Simulation summary

crystal, case, theory, remark, result
amorphous In-Ga-Zn oxide (In:Ga:Zn = 4:1:1), "O atom (bonded to 3 In; 3.94 Å from the defect) at interstitial H (charge -1; as H on metal; nearest metals Zn at 1.8 Å, In at 1.8 Å, Zn at 3.2 Å, Ga at 3.4 Å and Ga at 3.7 Å)", r2SCAN, such values missed their lab check; a learned potential made the glass; usually not the lowest form at this charge; includes a lasting rearrangement of the glass, electric quadrupole coupling constant C_Q of the O-17 nucleus 4.03 MHz; asymmetry parameter of the nuclear quadrupole interaction 0.53
amorphous form of InGaZnO₄, "O atom (bonded to 1 In, 1 Ga and 2 Zn; to 1 Ga and 3 Zn without the defect; 2.50 Å from the defect) at an O vacancy holding one H (charge -1; as H on metal; the missing O was bonded to 2 In and 2 Zn; nearest metals Zn at 1.8 Å, Zn at 2.0 Å, In at 2.1 Å, In at 2.6 Å and Zn at 3.8 Å)", LAK on r2SCAN geometries, "such values missed their lab check; a learned potential made the glass; it may ionize in a larger cell; metals trap two of the electrons, and in HSE06 such forms are almost never as stable as charge +1", electric quadrupole coupling constant C_Q of the O-17 nucleus -3.25 MHz
amorphous oxide of In and Zn in the atomic ratio 2:1, "O atom (bonded to 1 In and 3 Zn at 1.96 to 2.08 Å), defect-free, quenched sample 8", LAK on r2SCAN geometries, such values missed their lab check; a learned potential made the glass, electric quadrupole coupling constant C_Q of the O-17 nucleus -1.58 MHz
a-InGaZnO (In:Ga:Zn = 1:3:6), "O atom (bonded to 2 In and 2 Zn; 2.71 Å from the defect) at interstitial H (charge -1; as H on metal; nearest metals Zn at 1.7 Å, Zn at 1.8 Å, Zn at 1.9 Å, Zn at 2.4 Å and Ga at 3.1 Å)", r2SCAN, such values missed their lab check; a learned potential made the glass; usually not the lowest form at this charge; includes a lasting rearrangement of the glass, electric quadrupole coupling constant C_Q of the O-17 nucleus -3.12 MHz; asymmetry parameter of the nuclear quadrupole interaction 0.56
amorphous oxide of In and Ga in the atomic ratio 1:5, "O atom (bonded to 1 In and 2 Ga; 2.98 Å from the defect) at an O vacancy holding one H (charge +1; as H on metal; the missing O was bonded to 1 In and 2 Ga; nearest metals Ga at 1.6 Å, In at 2.3 Å, Ga at 2.7 Å, Ga at 2.9 Å and Ga at 3.2 Å)", HSE06 on r2SCAN geometries, such values missed their lab check; a learned potential made the glass; includes a lasting rearrangement of the glass, electric quadrupole coupling constant C_Q of the O-17 nucleus 6.68 MHz
amorphous In-Ga-Zn oxide (In:Ga:Zn = 5:1:3), "O atom (bonded to 2 In and 2 Zn at 1.99 to 2.31 Å), defect-free, quenched sample 6", r2SCAN with semicore states, "such values missed their lab check; a learned potential made the glass; the sign means little, as η is near 1", electric quadrupole coupling constant C_Q of the O-17 nucleus 2.64 MHz
amorphous In-Ga-Zn oxide (In:Ga:Zn = 2:3:1), "O atom (bonded to 3 In and 1 Zn; 2.96 Å from the defect) at interstitial H (charge +1; as a hydroxyl; nearest metals Ga at 2.4 Å, Ga at 2.6 Å, In at 2.7 Å, Ga at 2.8 Å and Ga at 3.0 Å)", LAK on r2SCAN geometries, "such values missed their lab check; a learned potential made the glass; the sign means little, as η is near 1", electric quadrupole coupling constant C_Q of the O-17 nucleus -2.27 MHz
amorphous oxide of Ga and Zn in the atomic ratio 1:2, "O atom (bonded to 1 Ga and 2 Zn; 3.05 Å from the defect) at an O vacancy holding one H (charge +1; as H on metal; the missing O was bonded to 1 Ga and 2 Zn; nearest metals Ga at 1.8 Å, Zn at 1.9 Å, Zn at 2.6 Å, Zn at 3.4 Å and Ga at 3.4 Å)", LAK on r2SCAN geometries, such values missed their lab check; a learned potential made the glass, electric quadrupole coupling constant C_Q of the O-17 nucleus -3.88 MHz